DFT (LDA) run on F₆GeTl₂(11-20) surface (P-3m1), 8.7 Å thick finished: computed E_g = 4.67 eV
GFN1-xTB (tight binding) run on HfZrTiPtS8 (P2/m) finished: direction-averaged hole mass m_h (harmonic mean) = 1.562 m_0
DFT-r2SCAN run on HfZr2Co3 (P-3m1) (remark: doubtful) finished: incompressibility = 139 GPa
DFT-PBEsol run on AlCu₅Ni₆ (Immm) finished: volume per atom = 10.9 Å³ per atom
DFT-HSE06 run on CsBiSSe (R3m) finished: elastic tensor component C44 = 21.84 GPa, Poisson's ratio ν_H in the Hill approximation = 0.263, longitudinal wave velocity of the polycrystalline aggregate = 3.317 km/s, v_t (polycrystal) = 1.881 km/s, θ_D from the mean sound velocity = 195.5 K
DFT-r2SCAN run on ordered LaP₀.₈Sb₀.₂(100) surface (C2/m), 12.4 Å thick finished: mean density of states in a window of roughly ±0.2 eV centred on E_F = 0.177 states/eV per atom
DFT-r2SCAN run on BaZn2Al (R-3m), (11-20) surface, 6.6 Å film finished: work function Φ = 3.22 eV
DFT-PBEsol run on HfWO4 (P4/nmm), (100) surface, 5.3 Å film (remark: doubtful: the cells may differ in a second way, such as a distortion that only some of them made, so their differences needn't come from the stated change) finished: computed E_g = 0.00 eV
DFT-r2SCAN run on Mg2Pd4AuBi (R-3m), (11-20) surface, 6.8 Å film finished: work function Φ = 4.49 eV
DFT-r2SCAN run on AlNaO₆TaTi (R3) finished: direction-averaged hole mass m_h (harmonic mean) = 3.331 m_0, largest atomic spin magnetic moment = 0.557 μB
DFT-PBEsol run on NiSSe (P2₁3) finished: formation energy from the elements = -0.33 eV per atom
optB88-vdW run on CrIr₆Ti (P-6m2) finished: mean density of states in a window of roughly ±0.4 eV centred on E_F = 0.638 states/eV per atom
DFT-r2SCAN run on Co₄FePd₂Pt₃ (Pmm2) (remark: doubtful: it includes the strain energy of another functional's geometry) finished: mixing enthalpy with respect to Pmmm FeCo₄Pt₅ and Pmmm FeCo₄Pd₅ = -3.479 meV atom⁻¹
HSEsol run on AlAs₅B₂Ga₂(11-20) surface (R3m), 3.7 Å thick finished: computed E_g = 2.10 eV
DFT-HSE06 run on C₂HfTi₂(11-20) surface (R-3m), 9.4 Å thick finished: work function Φ = 3.21 eV
DFT-PBEsol run on Fe₃Pt₄Ti₂ (C2/m) finished: incompressibility = 218 GPa
HSE12s run on AuGe₂Zr (P4/mmm), Pd-for-Au substitution (Pd_Au), 1 out of 8 finished: mean density of states in a window of roughly ±0.4 eV centred on E_F = 0.358 states/eV per atom
DFT-PBEsol run on MnCoPt6Pd2Ni2 (Pm) finished: theoretical density = 16.23 g/cm^3, average nearest-neighbour interatomic distance = 2.619 Å, lattice parameter along the a axis = 4.634 Å, b-axis length = 2.720 Å, cell parameter along the c axis = 13.11 Å, conventional unit cell angle β = 91.07 deg
PET-MAD-S 1.6+D3(BJ) (machine-learned potential) run on Cd₂RaSb₂ (P-3m1), In-for-Cd substitution (In_Cd), 1 out of 12 finished: substitution energy E_sub = 0.16 eV
r2SCAN+SOC run on AuCu₂Zn(110) surface (Pmmm), 13.1 Å thick finished: work function Φ = 4.91 eV
DFT-PBEsol run on I₆Mg₂Mn, nanosheet finished: electron affinity (EA) = 4.02 eV
DFT-PBEsol run on TaNb2N3 (P-3m1), C substituting for N (site 4 of 4), 1 in 24 finished: mean density of states in a window of roughly ±0.4 eV centred on E_F = 0.226 states/eV per atom
DFT-PBEsol run on Sc2Fe3Si (P63/mmc), (10-10) surface, 12.7 Å film finished: surface energy σ = 2.35 J/m²
TM run on HfSi₆TaZr (P2) finished: mean density of states in a window of roughly ±0.4 eV centred on E_F = 0.282 states/eV per atom